According to HSE06, an As substitutional on Te (site 2 of 2) in ordered GeSe<sub>0.25</sub>Te<sub>0.75</sub> in No. 8 (substitution level 1/9) (remark: doubtful: it includes the strain energy of another functional's geometry) has a substitution energy of 0.6 eV.
According to r2SCAN+rVV10, ordered BeSn<sub>0.5</sub>Si<sub>0.5</sub>P<sub>2</sub> in No. 82 has an energy of formation of -0.4 eV per atom.
According to HSE06, the (100) surface plane of Pt<sub>4</sub>BaSi<sub>4</sub> in No. 87 (8.4 Å thick film) has a density of states within about 0.2 eV of the Fermi level of 0.288 states/eV per atom.
According to HSE06, the (100) surface plane of CuPtSrAs<sub>2</sub> in No. 129 (6.5 Å thick film) has a calculated band gap of 0.0 eV.
At the GGA-PBEsol level, Fe3Pt2 in I4/mmm (remark: doubtful: it relaxed to a cell whose proportions differ from the given one's by over 8%) shows a density of states within about 0.2 eV of the Fermi level of 0.775 states/eV per atom, a spin polarisation near the Fermi level of -51.46 % and a largest spin moment on one atom of 2.867 μB.
According to GGA-PBEsol, Sn substituting for Al (2-fold site) in BaMn2Al9 in P6/mmm (3.7% Sn) has a density of states within about 0.4 eV of the Fermi level of 0.491 states/eV per atom, a spin polarisation near the Fermi level of -27.35 %, a net spin moment of the cell of 8.192 μB and a largest spin moment on one atom of 1.343 μB.
At the HSE06 level, the (001) surface plane of ordered In<sub>0.5</sub>GaAl<sub>0.5</sub>S<sub>3</sub> in No. 15 (6.2 Å thick film) shows a calculated smallest direct gap of 3.178 eV.
At the MACE-MPA-0 (machine-learned potential) level, an As substitutional on O in rutile IrO<sub>2</sub> (substitution level 1/16) shows a substitution energy of 3.9 eV.
According to HSE06, the (100) surface of NbMoN in P4/nmm (7.7 Å film) has a density of states within about 0.2 eV of the Fermi level of 0.507 states/eV per atom.
According to PBEsol+DMFT, an Al substitutional on Fe in Co<sub>4</sub>FeZr in No. 216 (substitution level 1/4) has a largest lasting moment of a d shell in the paramagnet of 2.623 μB and a largest instantaneous moment of a d shell of 2.804 μB.
At the r²SCAN level, Ag substituting for Y in AlB2-type YB2 in P6/mmm (1 in 8) shows a density of states within about 0.4 eV of the Fermi level of 0.233 states/eV per atom.
At the r2SCAN+SOC level, Ga<sub>2</sub>BaSi<sub>2</sub> in No. 63 shows a volume of 23 Å³ per atom.
At the PET-OMat-S (machine-learned potential) level, a Ni substitutional on Fe in PtFeSc<sub>2</sub> in No. 225 (substitution level 1/8) shows a substitution energy of -0.9 eV.
At the r²SCAN level, the (101) surface plane of IrCs<sub>2</sub>Cl<sub>4</sub>Br<sub>2</sub> in No. 139 (11.9 Å thick film) shows a largest spin moment on one atom of 0.612 μB.
According to r²SCAN, Ga2AlAs2Sb in Pm has a calculated widest gap near the Fermi level of 0.710 eV and a calculated gap between filled and empty levels of 0.710 eV.
According to HSE06, a Hg substitutional on In in ordered In<sub>0.25</sub>Ga<sub>0.5</sub>Al<sub>0.25</sub>P in No. 6 (substitution level 1/4) has a substitution energy of 1.9 eV.
According to r²SCAN, the (10-10) surface plane of AgW<sub>6</sub> in No. 148 (6.9 Å thick film) has a density of states within about 0.2 eV of the Fermi level of 0.766 states/eV per atom.
At the PBEsol+DMFT level, the (100) surface plane of Fe<sub>4</sub>Mn<sub>3</sub> in No. 12 (8.0 Å thick film) shows a largest lasting moment of a d shell in the paramagnet of 3.376 μB and a largest instantaneous moment of a d shell of 3.573 μB.
According to PET-OMAD-S (machine-learned potential), the (11-20) surface plane of Ga<sub>3</sub>CuSc<sub>2</sub> in No. 156 (10.5 Å thick film) has a surface energy of 1.5 J/m².
At the HSE12s level, the (11-20) surface plane of Cu<sub>2</sub>ThP<sub>2</sub> in No. 164 (5.9 Å thick film) (remark: doubtful: it includes the strain energy of another functional's geometry) shows a surface energy of 1.2 J/m².
At the HSE06 level, neutral O at an interstitial site in In<sub>2</sub>Sc<sub>2</sub>Y<sub>3</sub>N<sub>7</sub> in No. 44 (28 atoms/cell) shows a calculated widest gap near the Fermi level of 2.262 eV and a calculated gap between filled and empty levels of 2.262 eV.
At the r2SCAN+D3(BJ) level, the (001) surface of Ca2SiO4 in C2/c (8.9 Å film) shows an ionization potential of 6.8 eV.
According to TASK, a Se substitutional on Sb in AgK<sub>2</sub>Sb in No. 63 (12.5% Se-doped) (remark: doubtful) has a net spin moment of the cell of 1 μB.
At the r²SCAN level, a W substitutional on Si in 2H-SiC in No. 186 (substitution level 1/36) shows a net spin moment of the cell of 2 μB.